When an F atom (bonded to W; F-W 1.85 Å) of intact adsorbed WF6 on bare, unpassivated (-111) surface of the monoclinic polymorph of ZrO2 (adsorption density 0.75 nm⁻²) is calculated with r2SCAN on r2SCAN+rVV10 geometries (remark: at best metastable, as a reacted form is lower), the net Bader charge of the fluorine atom in the ground state is -0.57 e.

We ran rev-vdW-DF2 on adsorbed MoO2Cl2 on Si-terminated Mo3Si(110) carrying 14.8 pre-adsorbed H per nm² (slab cell with a surface area of 1.35 nm²) (remark: this method missed its lab check on clean surfaces; the layer rearranges into a higher form than its reference, and a lower one may exist; an adsorbed state may be short-lived) and found that its chemisorption or physisorption energy (negative if bound) is -2.37 eV.

We ran LAK on r2SCAN geometries on an In atom (bonded to 6 O; 3.71 Å from the defect) at interstitial H (charge -1; as a hydroxyl; nearest metals Zn at 2.5 Å, In at 2.7 Å, In at 2.9 Å, In at 2.9 Å and In at 3.1 Å) in amorphous In-Zn oxide (In:Zn = 5:1) (remark: such values missed their lab check, which had only other elements; a learned potential made the glass; it may ionize in a larger cell; metals trap two of the electrons, and in HSE06 such forms are almost never as stable as charge +1; includes a lasting rearrangement of the glass) and found that its ¹¹⁵In NQCC (C_Q) is 228 MHz.

When an intermediate of the gas-phase ligand exchange Pt(CH3)2(cod) + SiH2I2 → Pt(CH3)(cod)I + SiH2ICH3 (singlet, whose only reacting bonds are the old Pt-C and the new Pt-I; cod: 1,5-cyclooctadiene) is calculated with PW6B95-D3(BJ)//ωB97X-D3(BJ) (remark: not checked against measurements), the 298 K enthalpy referenced to the isolated reactants is -30.5 kJ mol⁻¹.

When the band of the Al-O stretch of OH bonded to Al and Hf (one mode per cell) at the reacting site after the step O-H* + HfCl4 → O-HfCl3* + HCl on saturated AlN(10-10) with one Al–OH bond per topmost Al and one N–H bond per topmost N (0.9 nm² per periodic cell) is calculated with rev-vdW-DF2 (remark: not checked against measurements; the product may have lower forms), the IR band intensity per simulation cell (electric field along the surface normal) is 6.8 km/mol.

We ran r2SCAN+rVV10 on Ruddlesden-Popper Sr3Ti2O7 with 2 La for Sr and 2 Sc for Ti in 2 formula units (lowest arrangement found, stress-free, space group P-1, the ideal Ruddlesden-Popper cell's axes a ≤ b) (remark: this method missed its lab check) and found that its ratio of the soft-mode dielectric strength to the ionic permittivity along c is 0.18.

We ran PBEsol (partly with r2SCAN force constants) + T-matrix and Boltzmann transport on interstitial Cl (Cl_i) in 4H-SiC (polytype 4H, defect charge +1, defect conc. 1E20/cm3, temp. 300 K, RTA, excl. free-carrier scattering) (remark: the same calculation in r2SCAN missed its lab check on dopants that give free carriers; the defect's scattering is probably a little low) and found that its frequency at which the cumulative κ_L reaches 50% of its total is 2.6 THz and its phonon MFP at 50% thermal conductivity accumulation is 1300 nm.

We ran r2SCAN meta-GGA on Zn on Ga's site next to interstitial Be in wurtzite GaN [P63mc] (charge +1, Cs symmetry, local vibrational mode: the 5th highest of 7, in a phonon gap) (remark: its lab check passed, but had no case like this) and found that its ν_harm is 473 cm^-1 and its harmonic vibrational frequency with one ¹⁴N atom 1.75 Å from the defect's Be replaced by ¹⁵N is 470 cm^-1.

We ran r2SCAN+rVV10 on the band of the bend of OH bonded to Al (one mode per cell) at the reacting site before the step O-H* + SiMe3(NMe2) → O-SiMe3* + HNMe2 on hydroxylated (1-102) face of α-Al2O3 with 4.1 singly coordinated and 4.1 multiply coordinated OH groups per nm² (1.2 nm² per periodic cell) (remark: such values missed their lab check in r2SCAN+rVV10) and found that its ν̃_harm is 755 cm^-1 and its harmonic band position after H → D exchange is 588 cm^-1.

When CH3CH2I* → C2H5* + I* on Ir(111) already carrying 2.9 × 10¹⁴ CH2CHCH2/cm² (slab cell with a surface area of 1.03 nm²) is calculated with harmonic transition-state theory on optB88-vdW//rev-vdW-DF2 (remark: the same calculation in rev-vdW-DF2 missed its lab check on clean surfaces' barriers; the program warned about an electronic state; the layer rearranges into a higher form than its reference, and a lower one may exist), the log10(k_f/s⁻¹) at 200 °C is 7.1, the log10(k_f/s⁻¹) at 300 °C is 8.2, the log10(k_f/s⁻¹) at 400 °C is 9.0 and the log10 of the reverse rate coefficient in s⁻¹ per surface site at 300 °C, for unit coverages of the reacting species is -1.7.

When CH2C(CH2)N adsorbed on Ni/Si-terminated NiSi(111) precovered with 2.6 Ni per nm² (1.16 nm² cell) is calculated with optB88-vdW//rev-vdW-DF2 (remark: the same calculation in rev-vdW-DF2 missed its lab check on clean surfaces; the surface itself rearranges), the ΔΔE_ads vs. clean surface (positive = weaker binding) is 0.83 eV.

When the aqueous cleavage of the Si-O bond of Si(OH)2F-OSi(OH)3 (a cluster model of SiO2) by water (1 further explicit water, in pure water, associative path) is calculated with ωB97M-V/SMD//B3LYP-D4 (remark: this method missed its lab check), the Gibbs free energy barrier at 25 °C (largest rise from the reactants or any preceding minimum) is 76.3 kJ mol⁻¹ and the log10 of the Eyring rate constant per bond (s⁻¹) in pure water at 25 °C is -0.6.

When a Si dangling bond (backed by three Si) (charge -1; 0.2 Å into the Si from the Si/SiO2 interface at the channel's upper face; nearest its centre are Si at 0.0 Å, Si at 2.4 Å and Si at 2.4 Å) in a stack of Al2O3/SiO2 bilayer on (001) silicon is calculated with PBEsol on HSE06 geometries (remark: atoms' shifts narrowly missed their lab check; one small model of the interface), the defect-induced initial-state ΔE_B(Si 2p) for one atom at a distance of 0.0 Å from the defect center is -1.06 eV, the defect-induced ΔE_B(Si 2p) (initial state, averaged over 2 atoms 2.4 Å from the defect center) is -0.46 eV, the defect-induced initial-state ΔE_B(Si 2p) for one atom at a distance of 2.5 Å from the defect center is -0.58 eV, the defect-induced initial-state ΔE_B(O 1s) for one atom at a distance of 3.5 Å from the defect center is -0.49 eV, the defect-induced initial-state ΔE_B(Si 2p) for one atom at a distance of 3.7 Å from the defect center is -0.42 eV and the defect-induced initial-state ΔE_B(Si 2p) for one atom at a distance of 3.8 Å from the defect center is -0.40 eV.

When the gas-phase dissociative electron attachment e⁻ + Ge(NH2)(dmamp) → Ge(NH2)⁻ + dmamp (dmamp: 1-dimethylamino-2-methyl-2-propoxo) is calculated with ωB97M-V//ωB97X-D3(BJ) (remark: not checked against measurements), the E_th (thermochemical, 0 K) is 3.97 eV.

We ran PBE0-D3(BJ)/SMD//B3LYP-D4 with no outer waters on the aqueous complexation reaction [Ge(C2O4)2(OH)2]²⁻ + C2H2O4 = [Ge(C2O4)3]²⁻ + 2 H2O (ligand, in any protonation state: oxalate) (remark: not checked against measurements, and ωB97M-V/SMD's mean absolute error on binding constants is 9.3 log units) and found that its log10(K_eq) at T = 25 °C is 8.9.

When an In atom (bonded to 7 O; to 6 O without the defect; 3.57 Å from the defect) at an O vacancy with one H 2.3 Å away (charge -1; as H on metal; the missing O was bonded to 3 In; the metals nearest to the vacant site are In at 1.3 Å, In at 2.0 Å, In at 2.5 Å, In at 3.7 Å and In at 3.8 Å) in non-crystalline In-Ga oxide of metal composition In:Ga = 3:1 is calculated with LAK on r2SCAN geometries (remark: such values missed their lab check, which had only other elements; a learned potential made the glass; the structure isn't a minimum in HSE06; it may ionize in a larger cell; metals trap two of the electrons, and in HSE06 such forms are almost never as stable as charge +1), the ¹¹⁵In NQCC (C_Q) is 133 MHz.

We ran r2SCAN meta-GGA on In migration by the interstitial mechanism in TiSi2 [Cmcm] (axes a < c < b) (remark: not checked against measurements; a lower, disordered structure isn't counted) and found that its barrier to migration parallel to the (010) plane is 2.00 eV, its migration barrier in all three dimensions is 2.52 eV and its highest saddle-point energy along the In diffusion path relative to bulk In is 7.78 eV.

We ran RPBE on the yttrium cobalt germanide YCoGe2 [Cmcm, orthorhombic] (remark: not checked against measurements) and found that its combined area of the spin-up and spin-down Fermi surfaces is 22.4 Å⁻², its ⟨v_F⟩ is 5.41 ×10⁵ m/s and its g(E_F), electronic density of states per atom at the Fermi level is 0.496 states/(eV atom).

When an O atom (bonded to 2 Si at 1.62 to 1.64 Å with an angle of 150°; 2.0 Å from the defect's centre; at the Si0.5Ge0.5/SiO2 interface at the channel's lower face) at a Si dangling bond (backed by one Ge, one O and one Si) with added F (charge 0; 0.2 Å into the amorphous SiO2 from the Si0.5Ge0.5/SiO2 interface at the channel's lower face) in a stack of HfO2/SiO2 on strained Si0.5Ge0.5(001) lattice-matched in plane to Si is calculated with r2SCAN ΔSCF on HSE06 geometries (remark: atoms' shifts narrowly missed their lab check; one small model of the interface; the alloy is an ordered stand-in), the O 1s core-level shift relative to the mean binding energy inside the defect-free amorphous SiO2 on the channel's upper face is -1.10 eV.

We ran ωB97M-V//ωB97X-D3(BJ) on the gas-phase abstraction Al(CH3CH(CH3)O)(CH3)2 + Br → Al(CH3CH(CH2)O)(CH3)2 + HBr and found that its heat of reaction ΔH at 298 K is 70.6 kJ mol⁻¹, its free enthalpy of reaction Δ_rG at 100 °C and 1 bar is 61.5 kJ mol⁻¹, its free enthalpy of reaction Δ_rG at 200 °C and 1 bar is 58.5 kJ mol⁻¹, its free enthalpy of reaction Δ_rG at 300 °C and 1 bar is 55.4 kJ mol⁻¹ and its free enthalpy of reaction Δ_rG at 400 °C and 1 bar is 52.1 kJ mol⁻¹.

We ran CCSD(T)//ωB97X-D3(BJ) on the gas-phase reaction SnCl2 + PH3 → Sn(PH2)Cl + HCl and found that its heat of reaction ΔH at 298 K is 89.3 kJ mol⁻¹.

When an N atom (in C12H30HfN3; bonded to 2 C and Hf, and to Hf of the surface; one of 2 alike) of the adsorbed product of the step O-H* + Hf(NEt2)4 → O-Hf(NEt2)3* + HNEt2 on hydroxylated m-HfO2(-111) with terminal and bridging OH coverages of 2.3 and 2.3 nm⁻² (adsorption density 0.76 nm⁻²) is calculated with HSE06 ΔSCF on r2SCAN+rVV10 geometries (remark: not checked against measurements; the product may have lower forms), the N 1s XPS chemical shift relative to N bonded to 2 C and Hf in gaseous TDEAH, Hf(NEt2)4 is 0.36 eV.

We ran one-shot HSE06 on r2SCAN+rVV10 orbitals and geometries on a free-standing (001) film of 6 cation layers cut from polar orthorhombic (Pca21) ZrO2 (polar axis c, 1×2 cell, with 2 × (OH⁻ added on the positive face and H⁺ added on the negative face), doped with 2 Nd for Zr and 1 O vacancy per 53 Å² cell, dopants in the outermost cation layer at the polarization's positive face) (remark: not checked against measurements; includes a lasting rearrangement of the host) and found that its Nd solution energy with hexagonal Nd2O3 as source and monoclinic ZrO2 as sink is -0.571 eV per Nd.

We ran r2SCAN+rVV10//rev-vdW-DF2 on the reaction cyclo[C(CH3)CH2CH2CH2CH]* → cyclo[C(CH3)CH2CH2CHCH]* + H* on Si-terminated ZrSi2(021) (axes c < a < b) (remark: not checked against measurements) and found that its reaction energy with each species adsorbed separately is -0.19 eV.